DFT results

With N12, we obtain for NiSbTe (Pmn2_1, No. 31) a formation energy from the elements of -0.3 eV atom⁻¹.
Calculations on In2GaNSb2 (P3m1, No. 156) with DFT-LDA yield a formation energy from the elements of 0.1 eV atom⁻¹.
Calculations on In2Ga3As3Sb2 (R3m, No. 160) with GGA-PBEsol yield a formation energy from the elements of -0.1 eV atom⁻¹.
With HSE, we obtain for Zn2HfSnO6 (R3, No. 146) a formation energy from the elements of -2.2 eV atom⁻¹.
Calculations on Fr4BiAsN4 (Fmm2, No. 42) with r2SCAN+SOC (remark: doubtful: it includes the strain energy of another functional's geometry) yield a formation energy from the elements of -0.1 eV atom⁻¹.
With MACE-MPA-0 (machine-learned potential), we obtain for Cd2HgZnSe4 (Pmm2, No. 25) a formation energy from the elements of -0.5 eV atom⁻¹.
Calculations on TiFe2Pb (Fm-3m, No. 225) with RPA@r2SCAN yield a formation energy from the elements of 0.1 eV atom⁻¹.
With r2SCAN+SOC, we obtain for YCu2Sn (Fm-3m, No. 225) a formation energy from the elements of -0.4 eV atom⁻¹.
With MACE-MPA-0 (machine-learned potential), we obtain for InSbTe2 (P4/mmm, No. 123) a formation energy from the elements of -0.2 eV atom⁻¹.
With PET-OMat-S (machine-learned potential), we obtain for InB2AlP4 (Pm) a formation energy from the elements of 0.0 eV atom⁻¹.
Calculations on Al6P3As2Sb (P3m1, No. 156) with PET-MAD-S 1.6 (machine-learned potential) yield a formation energy from the elements of -0.6 eV atom⁻¹.
With HSE, we obtain for CsZn4P2As (P4/mmm, No. 123) a formation energy from the elements of -0.4 eV atom⁻¹.